one Ni atom on freestanding graphene with a single C vacancy surrounded by 3 substitutional N atoms in place of its rim atoms
functional: RPBE on r2SCAN+rVV10 geometries
remark: not checked against measurements; leaving the opening costs more
activation energy for penetration of the sheet from the site where it lands: 1.19 eV

one Fe atom on free-standing pristine monolayer 1H-MoS2
functional: r2SCAN+rVV10
remark: not checked against measurements
activation energy for penetration of the sheet from the site where it lands: 2.29 eV